Calculated properties

Compound  System  Functional  Remark  Isotropic hyperfine constant A_iso of ¹¹⁵In [MHz]  A_min(¹¹⁵In) (hyperfine principal value of smallest magnitude) [MHz]  Second-strongest principal hyperfine coupling to the indium-115 nucleus [MHz]  Largest-magnitude eigenvalue of the In-115 hyperfine matrix [MHz]
amorphous-phase InGaZnO4  In atom (neighbours O at 2.10, 2.11, 2.24 and 2.42 Å; nearest metal Zn at 2.99 Å; 2.18 Å from the defect) with the most spin in its sphere at an O vacancy (charge +1; the missing O was bonded to 2 In, 1 Ga and 1 Zn; nearest metals Zn at 2.2 Å, In at 2.2 Å, In at 2.4 Å, Ga at 2.8 Å and Zn at 3.2 Å)  LAK on r2SCAN geometries  not checked against measurements; a learned potential made the glass; it may ionize in a larger cell; the isotropic part lacks core polarization; this form is never the stable one in HSE06  3212  3145  3149  3342